Simulation summary

r2SCAN meta-GGA predicts that bismuth in silicon (001) strained by −2% and exposed to bromine at Δμ = −0.42 eV has a surface energy (E$_{surf}$) of 0.778 J m⁻², a potential for clearing of -1.04 eV, a separation from the nearest phase boundary of 0.60 eV and a ΔE$_{seg}$ of -2.42 eV.